First-principles data

amorphous HfO2 with 6.7 OH per nm², reaction [C4H9S]* + HfCpCl3 → Cl* + [C4H9S]Hf(C5H5)Cl2 (HfCpCl3 = trichloro(cyclopentadienyl)hafnium) at a full inhibitor layer of butanethiol (bound by BuSH + OH* → C4H9S* + H2O; 3.3 per nm²), less one molecule per cell,, 1.19 nm² cell, gas at 10 Pa by transition-state theory on rev-vdW-DF2//r²SCAN+rVV10 (remark: not checked against measurements; an unconfirmed saddle; one patch of a glass that a learned potential made; with estimated vibrations) → log10 of the rate constant from the adsorbed state in s⁻¹ at 250 °C -1.0